Q: What does LDA give for a sheet of ZrNBr (Pmmn) (2 layers)?
A: The CBM depth below vacuum is 4.88 eV.